Simulation summary

According to r2SCAN, a neutral Li vacancy (V_Li) (site 1 of 2) in Li2TlAlSe4 (space group I-4) (cell size N_atoms = 32) has a net magnetic moment of the simulation cell (spin only) of 1 μB and a maximum local spin moment of 0.131 μB.
At the SCAN level, ordered Cu4Sn0.5Ge0.5 (space group P422) (remark: doubtful: it includes the strain energy of another functional's geometry) shows a formation energy referenced to the P4/nbm phases of Cu4Ge and Cu4Sn of 18.79 meV atom⁻¹.
According to vdW-DF-C09, a (110)-oriented surface of Sc5Fe (space group C2/m) (film thickness 12.2 Å) has an average DOS within approximately ±0.2 eV of the Fermi level of 1.454 states/eV per atom.
At the PBEsol level, Ta substituting for Al (Ta_Al) (13-fold site) in Fe3Al2Si3 (space group P-1) (on 1 of 8 sublattice sites) (remark: doubtful: the cell isn't fully relaxed) shows a computed energy of the lowest unoccupied state relative to the highest occupied state of 0.000 eV.
At the PBEsol level, RbCd4P2Bi (space group C2/m) shows a lattice parameter a of 7.697 Å, a lattice parameter b of 4.447 Å, a lattice constant c of 13.04 Å, a volumetric mass density of 6.117 g/cm3, an average nearest-neighbor distance ⟨dNN⟩ of 2.738 Å and an average distance between Rb and its 12 nearest neighbours of 3.640 Å.
According to r2SCAN+rVV10, Sn2Pt3S3Se7 (space group P3m1) has an average DOS within approximately ±0.4 eV of the Fermi level of 0.116 states/eV per atom.
At the B3PW91 level, MgAl2Te4 (space group C2) shows a computed band gap of 3.4 eV.
At the r2SCAN+rVV10 level, a (110)-oriented surface of Y3Co2Ni (space group P4/mmm) (film thickness 4.7 Å) shows a total magnetic moment per atom of 0.3 μ_B/atom.